{"compound": "orthorhombic PdSrS2", "space_group": "Cmcm, #63", "method": "r2SCAN+rVV10", "formation energy [eV per atom]": -1.38}
{"compound": "tetragonal HgTlLiSe2", "space_group": "I-4m2, #119", "method": "r2SCAN+rVV10", "formation energy [eV per atom]": -0.64}
{"compound": "tetragonal Rb3TeBr", "space_group": "P4/nmm, #129", "method": "r²SCAN", "formation energy [eV per atom]": -1.50}
{"compound": "cubic ordered Mg0.5Zn0.5Ir", "space_group": "Fm-3m, #225", "method": "r²SCAN", "formation energy [eV per atom]": -0.22}
{"compound": "orthorhombic Co4Fe7Si5", "space_group": "Amm2, #38", "method": "r²SCAN", "formation energy [eV per atom]": -0.31}
{"compound": "orthorhombic VUB4", "space_group": "Cmmm, #65", "method": "r²SCAN", "formation energy [eV per atom]": -0.70}
{"compound": "tetragonal Ti2NaO4", "space_group": "I-4m2, #119", "method": "r²SCAN", "formation energy [eV per atom]": -2.85}
{"compound": "tetragonal ZnCa3N4", "space_group": "P4/nmm, #129", "method": "r²SCAN", "formation energy [eV per atom]": -0.73}
{"compound": "monoclinic Mn2Na3Cl5F2", "space_group": "C2/m, #12", "method": "r2SCAN+U", "formation energy [eV per atom]": -2.14}
{"compound": "orthorhombic MgCs2I4", "space_group": "Ama2, #40", "method": "r2SCAN+rVV10", "formation energy [eV per atom]": -1.54}
{"compound": "ScIrAl", "space_group": "P-62m", "method": "r²SCAN", "formation energy [eV per atom]": -1.00}
{"compound": "rhombohedral Al2LiSbO6", "space_group": "R-3, #148", "method": "r²SCAN", "formation energy [eV per atom]": -2.56}
{"compound": "monoclinic Ta2PdSe6", "space_group": "C2/m, #12", "method": "optB86b-vdW", "formation energy [eV per atom]": -0.69}
{"compound": "orthorhombic MnCr2N", "space_group": "C2221, #20", "system": "non-spin-polarized", "method": "r²SCAN", "formation energy [eV per atom]": 0.00}
{"compound": "tetragonal ZrGdSb", "space_group": "I4/mmm, #139", "method": "r²SCAN", "formation energy [eV per atom]": -0.93}
{"compound": "monoclinic Fe2NiF6", "space_group": "C2/m, #12", "method": "r2SCAN+U", "formation energy [eV per atom]": -2.40}